DFT results

* 4H-silicon carbide, substitutional P impurity at the C site, on the 2a site with 4 Si neighbours at a mean 1.89 Å, in the growth that favours it most, with chemical potentials relative to the elements of -0.11 eV for P and -0.34 eV for C: r2SCAN with HSE06 band edges (remark: not converged with the cell's size; not checked against measurements) formation energy with Fermi level at valence band top (charge +1) -0.03 eV, formation energy with Fermi level in mid gap 1.54 eV